First-principles data

With LDA, we obtain for TiMo$_3$S$_4$Te$_4$ [P3m1] (uniaxial strain ε = -1% along [11-20]) a N(E) within ~0.4 eV of E$_F$ of 0.319 states/eV per atom.
Calculations on K$_2$AcSbSe$_4$ [P2/m] with PBEsol yield a bulk modulus of 34 GPa.
Calculations on the magnesium silver indium telluride MgAgInTe$_3$ [Cm] with HSE06 yield a theoretical band gap E$_g$ of 1.21 eV.
With HSE06, we obtain for the potassium mercury aluminum sulfide KHg$_2$AlS$_4$ [I222] (under 1 GPa pressure) a theoretical band gap E$_g$ of 2.56 eV.